Q: What does PBEsol give for the band of the O-H stretch of hydrogen-bonded OH bonded to Si (the higher in wavenumber of 2 such; 2 modes per cell) at the reacting site before the step O-H* + (O)2Hf(C5H5)(NMe2)* → (O)3Hf(C5H5)* + HNMe2 (earlier: HfCp(NMe2)3 binds at O-H and loses NMe2 as HNMe2, then the grafted group loses NMe2 as HNMe2 to another O-H) on a-SiO2 surface at a coverage of 4.1 OH/nm² (1.5 nm² cell) (remark: such values missed their lab check in r2SCAN+rVV10; one small patch, and a learned potential made the glass)?
A: The intensity-weighted band center in the harmonic approximation is 3375 1/cm.